[TASK] V_Ga near the interface of Al2SiO5 with the (0001) face of GaN, 3.5 Å from the Al2SiO5/Ga-face GaN(0001) interface (interface 1), on the GaN side (remark: one site in one model; the defect moves or rebonds away from this site; includes a wider rearrangement of the stack; an unsure charge correction; the same calculation in HSE06 missed its lab check): thermodynamic charge-state transition energy (+4/+3) from the valence band top of GaN = 0.26 eV
[HSE] monoclinic (P21/c) HfO2 with Ag on 6.25% of the cation sites and compensating vacancies on 4.69% of the O sites, stress-free, one quasi-random Hf30Ag2O61 cell (remark: not checked against measurements): shortest lattice parameter of the pseudocubic cell = 5.133 Å, pseudocubic lattice parameter bpc, with apc ≤ bpc ≤ cpc = 5.178 Å, largest pseudocubic lattice parameter = 5.316 Å
[RPBE//r2SCAN+rVV10] diamond(100)-(2×1), with one H on each dimer atom, after replacing 11.9 H per nm² by F, removal of one surface atom as CF2(g), A = 1.01 nm² per surface cell (remark: not checked against measurements; an upper bound): energy of removal at the most favourable site found, using surface ligands where any are needed = 6.66 eV
[r2SCAN+rVV10] Si0.5Ge0.5(100) with the buckled-dimer p(2×2) reconstruction, originally bare, with an adsorbed O density of 19.6 atoms nm⁻², A = 1.23 nm² per surface cell (remark: a rebuilt layer, which a real surface needn't reach; one random arrangement of the alloy; this method missed its lab check on level shifts): ΔV_vac relative to the unmodified surface, referenced to the bulk-like potential in the slab interior = -0.08 eV
[PBEsol on r2SCAN+rVV10 geometries] rutile TiO2 with 1 Sr for Ti and 1 O vacancy in 12 formula units, lowest arrangement found, stress-free, space group P1, the ideal rutile cell's axes a ≤ b (remark: not checked against measurements; the rutile cell is probably only metastable; the rutile cell is partly reconstructed; the rutile cell can't hold a distortion that may lower it): site-averaged aa component of the Ti Born effective charge tensor = 5.41 e, average Born effective charge of Ti along the b axis = 5.65 e, mean Born effective charge Z*cc of Ti = 6.00 e, site-averaged aa component of the Sr Born effective charge tensor = 2.81 e, average Born effective charge of Sr along the b axis = 2.73 e, mean Born effective charge Z*cc of Sr = 3.11 e
[r2SCAN+rVV10 with PBEsol's Born charges and ε∞] Ruddlesden-Popper Ba3Hf2O7, (001) film at -2% biaxial strain, space group Ccce, the ideal Ruddlesden-Popper cell's axes a ≤ b, single domain at 0 K and fixed strain (remark: not checked against measurements; its symmetry isn't settled): relative permittivity normal to the film between −1 and +1 MV/cm = 24.4, out-of-plane ΔP at 1 MV/cm = 2.07 μC/cm2, electrostatic energy density stored at 1 MV/cm along the film normal = 1.03 J/cm³
[r2SCAN+rVV10] otherwise clean Si(001)-2×1, with its top layer of Ge, band of the Ge-H stretch of GeH bonded to Ge and two Si (one mode per cell) at the reacting site after the step SiH2* → SiH* + H* (bridging neighbouring atoms of two dimers in one row (Ge and Ge)), A_cell = 2.4 nm² (remark: the product may have lower forms): mean internuclear distance r of the bonds taking part in the stretch = 1.541 Å, Cartesian IFC between the bonded atoms in the bond direction = 15.0 eV/Å²
[transition-state theory on HSE06-D3(BJ)//r2SCAN+rVV10] ZnF2(110) with an extra ZnF2 formula unit, ligand transfer F* + Hhfac → hfac* + HF, which hands hfac to the added Zn atom (originally bonded to 5 F), A = 1.65 nm² per surface cell (remark: r2SCAN+rVV10 missed its lab check on barriers): log10 k (k in s⁻¹) at 150 °C, starting from the adsorbed state = 6.7, log10 k (k in s⁻¹) at 250 °C, starting from the adsorbed state = 7.9, log10 k (k in s⁻¹) at 350 °C, starting from the adsorbed state = 8.7
[LAK on r2SCAN geometries] a-InGaZnO (In:Ga:Zn = 5:1:6), O atom (bonded to 2 In, 1 Ga and 1 Zn; 3.08 Å from the defect) at an O vacancy holding one H (charge +1; as H on metal; the missing O was bonded to 2 In and 1 Ga; nearest metals Ga at 1.8 Å, In at 2.5 Å, In at 2.5 Å, Zn at 3.2 Å and In at 3.6 Å) (remark: such values missed their lab check; a learned potential made the glass): ¹⁷O quadrupolar coupling constant C_Q = 3.26 MHz
[B3LYP-D4/C-PCM] second transition state in the aqueous oxidation of the Si-Si bond of SiH(OH)-Si on an edge of a ten-atom cage cut from silicon and capped with H, as on a (100) face (a cluster model of silicon) by ClO⁻, 3 further explicit waters, etchant at 1 mol/L, multistep oxidation; at this point: Si-O forms, Si-Si breaks and O-Cl breaks: Si–Si(leaving group) distance = 2.447 Å, unsigned wavenumber of the imaginary mode = 226 cm⁻¹
[r²SCAN] a-InGaZnO (In:Ga:Zn = 3:2:1), O atom (bonded to 1 In and 2 Ga; 3.90 Å from the defect) at interstitial H (charge +1; as a hydroxyl; nearest metals Zn at 2.4 Å, In at 2.6 Å, Zn at 2.8 Å, Ga at 3.2 Å and Ga at 3.4 Å) (remark: not checked against measurements; a learned potential made the glass; without the cell's charged background, about 0.2 eV higher per unit of positive charge; with the core hole its sign may differ): initial-state O 1s core-level binding energy shift relative to the O average in the defect-free film = -0.06 eV, ΔEB(O 1s, initial state) with respect to the same site in the defect-free cell = -0.23 eV
[r²SCAN] amorphous In-Zn oxide (In:Zn = 5:1), O atom (bonded to 3 In; 3.27 Å from the defect) at interstitial H (charge +1; as a hydroxyl; nearest metals In at 2.4 Å, In at 2.6 Å, Zn at 2.8 Å, In at 2.8 Å and In at 2.8 Å) (remark: such values missed their lab check; a learned potential made the glass): ¹⁷O quadrupolar coupling constant C_Q = 4.13 MHz, electric field gradient asymmetry parameter = 0.59
[rev-vdW-DF2 on r2SCAN+rVV10 geometries] Zr2Al2O7 glass, reaction Zr-O + H2 → Zr-H + H-O of one molecule with one Zr-O bond, for cleavage of one 2 Å bond chosen for its low final-state energy, with attack on Zr bound to 6 O and the leaving O bridging 3 Zr at 103° and 126° to the cleaved bond (remark: not checked against measurements; a learned potential made the glass; other bonds change too; the search is unsure in glasses with a metal): energy of the unreacted molecule adjacent to the bond vs. the isolated molecule and guest-free glass = 0.72 eV
[rev-vdW-DF2//r2SCAN+rVV10] CF3COOH adsorbed on bare monoclinic HfO2(-111), coverage 0.76 per nm², intact (remark: not checked against measurements; at best metastable, as a reacted form is lower in r2SCAN+rVV10; a bond of the surface opens): adsorption energy, negative when adsorption is favourable = -1.88 eV
[binary-encounter-Bethe (BEB) theory on G0W0 levels//ωB97X-D3(BJ)] gaseous BH(NH2), name: amidohydridoboron (remark: this method missed its lab check): maximum total electron-impact ionization cross section = 5.26 Å²
[CCSD(T)//ωB97X-D3(BJ)] the gas-phase dissociative ionization e⁻ + WCl4Br → WCl4⁺ + Br + 2 e⁻ (remark: not checked against measurements; some of this molecule's thresholds have a large triples correction): thermodynamic threshold (T = 0 K) = 10.24 eV